First-principles data

DFT-PBEsol run on ordered MgSe0.5Te0.5 (P3m1, No. 156), [0001]–[1-100] shear strain: +4.5% finished: energy relative to the unstrained cell = 2.062 meV/atom, shear stress = 0.491 GPa
LAK run on ordered AlP0.2Sb0.8 (I-4, No. 82), (001) in-plane biaxial strain of -2.4% finished: energy relative to the unstrained cell = 10.63 meV/atom, mean in-plane stress, positive in tension = -2.570 GPa
DFT-PBEsol run on ordered Ba0.5Ca0.5As (P-6m2, No. 187), ε_[1-100] = -2%, uniaxial finished: energy relative to the unstrained cell = 2.169 meV/atom, uniaxial stress, positive in tension = -1.092 GPa
PET-OMAD-S (machine-learned potential) run on HfO2 (Pca21), +2% biaxial strain in the (100) plane finished: energy relative to the unstrained cell = 11.94 meV/atom, mean in-plane stress, positive in tension = 8.827 GPa